compound  space group  case  functional  remark  E_f [eV per atom]
hexagonal Fe3Sn  P63/mmc  ferromagnetic  RPBE  doubtful: it includes the strain energy of another functional's geometry  0.2
rhombohedral Ba3LaO12Ta3  R3m  -  SevenNet-0 (machine-learned potential)  -  -3.1
monoclinic nickel phosphorus triselenide  C2/m  -  PBE  doubtful: it includes the strain energy of another functional's geometry  -0.2
Nb6BC3  Amm2  -  PET-OMAD-S (machine-learned potential)  -  -0.4
tetragonal Hf2O6SrZn  P4/mmm  -  r2SCAN  doubtful: it includes the strain energy of another functional's geometry  -3.0
cubic AgAl5S8  F-43m  -  optB88-vdW  doubtful: it includes the strain energy of another functional's geometry  -1.2
SnPbSeTe  P4/mmm  -  r2SCAN  -  -0.4
W2MoS9  P-3m1  -  r2SCAN  -  0.0
tetragonal GaN4NbSr2  P4mm  -  PET-OMat-S (machine-learned potential)  -  -0.8
monoclinic Ag3Bi2Ni3  Pm  -  PBE  -  0.2
trigonal ordered GaP0.75As0.25  P3m1  -  rSCAN  doubtful: it includes the strain energy of another functional's geometry  -0.5
monoclinic Ag2Ni3PdSn2  Pm  -  PBE  -  -0.1
hexagonal AgLiO4S  P63  -  AM05  doubtful: it includes the strain energy of another functional's geometry  -1.3
hexagonal Al3C4Hf2  P63/mmc  -  PET-MAD-S 1.6 (machine-learned potential)  -  -0.7
rhombohedral Cl12Cs4GeHf  R-3m  -  rSCAN  doubtful: it includes the strain energy of another functional's geometry  -2.0
In4NSb3  Amm2  -  LDA  -  0.1